Computed values

Calculations on a surface Ni atom (bonded to H and 4 Si, and to B of the adsorbate; 0.3 Å above the adsorbate-free surface's top heavy atom; one of 2 alike) beside intact adsorbed B2H6 on pristine (010) facet of Pnma NiSi (smallest lattice constant b) (coverage 0.89 per nm²) with PBEsol ΔSCF on r2SCAN+rVV10 geometries (remark: its lab check passed, but had no case like this; the thin slab distorts; the surface is metastable, as it has a lower form; at best metastable, as a reacted form is lower; a bond of the surface opens) yield a ΔBE(Ni 2p3/2) vs. the substrate peak of -0.70 eV.